- ScCu14Al (space group Pmm2): DFT-r2SCAN formation enthalpy -0.08 eV/atom